Calculated properties

crystal, system, method, remark, result
aluminum nitride (AlN), "complex formed by an Y-for-Al substitution and a Ti-for-Al substitution, charge 0, spin 1/2, about Cs symmetry, nucleus: N with 3 Al at 1.90 to 1.92 Å, 1 Ti at 2.05 Å and 1 Y at 2.90 Å, 2.05 Å from the atom with the most spin", r2SCAN on HSE06 geometries, in a test radical the isotropic part was over 25% off the all-electron value, isotropic hyperfine parameter A_iso of ¹⁴N -0.82 MHz; ¹⁴N anisotropic hyperfine constant b (A∥ = a + 2b) 1.56 MHz
h-BN, "complex formed by a Mg-for-B substitution and antisite B on the N sublattice, at the measured lattice, charge 0, spin 1/2, about C1 symmetry, nucleus: N with 3 B at 1.45 Å, 3.09 Å from the atom with the most spin", DD-PBE0 on HSE06 geometries, -, isotropic hyperfine parameter A_iso of ¹⁴N 3.86 MHz; ¹⁴N anisotropic hyperfine constant b (A∥ = a + 2b) 1.12 MHz; quadrupolar coupling constant CQ for nitrogen-14 -0.08 MHz; integrated spin magnetization in the atom's Voronoi volume 0.021 electrons
gallium nitride (GaN), "complex formed by a Mg-for-Ga substitution and an As-for-N substitution, charge 0, spin 1/2, about C3v symmetry, nucleus: N with 3 Ga at 1.91 to 1.93 Å and 1 Mg at 2.00 Å, 3.24 Å from the atom with the most spin, mean of 3 alike", r2SCAN on HSE06 geometries, in a test radical the isotropic part was over 25% off the all-electron value, isotropic hyperfine parameter A_iso of ¹⁴N 8.85 MHz; ¹⁴N anisotropic hyperfine constant b (A∥ = a + 2b) 3.73 MHz